First-principles data

## Pt2AgZn in P4/mmm
BLYP results
calculated band-gap energy: 0.00 eV

## infinite-layer LaNiO2, -0.8% (001) biaxial strain
LDA+U results
magnetic moment: 0.22 μB/atom

## La2CrMoO8 in C2, ε_[001] = +1%, uniaxial
TM results
magnetic moment: 0.17 μB/atom

## Ta3MoSi2C2 in P3m1, on the lattice of Ta3MoGa2C2
DFT-r2SCAN results
average nearest-neighbor distance: 2.321 Å
average nearest-neighbor distance at the 12-coordinate Si site: 2.926 Å

## Zn8SeTe7 in P3m1
Stillinger-Weber (force field) results
volume: 27.6 Å^3/atom

## hexagonal Pd2Ge in P-62m
AM05 results
electronic density of states near the Fermi level (within about 0.4 eV): 0.244 states/eV per atom

## HgCdSTe in R3m
Stillinger-Weber (force field) results
volume: 29.1 Å^3/atom

## A15 Mo3Ge in Pm-3n
mBEEF results
ΔEf: -0.18 eV atom⁻¹
observed: formation enthalpy = -21 kJ/mol